Crystal & Space group & Case & Method & E_form [eV] \\
\hline
CdZnSSe & P3m1, no. 156 & neutral vacant zinc site (Va(Zn)), under -1.5% of biaxial strain in the (0001) plane (on the ordered crystal's own axes), 36-atom cell, from the pure elements & MACE-MPA-0 (machine-learned potential) & 2.0 \\